compound; system; theory; perpendicular distance to the sheet mid-plane [Å]; Se Bader charge [e]; magnetic moment in the PAW sphere of Se [μB]; shortest distance between the guest Se and the N atoms of the sheet [Å]; maximal single-atom displacement in the host sheet [Å]; net magnetic moment [Bohr magnetons]
single selenium atom on a perfect, unsupported monolayer of hexagonal BN; landing-site geometry; r2SCAN+rVV10; 2.16; -0.20; 0.00; 2.04; 0.34; 0.00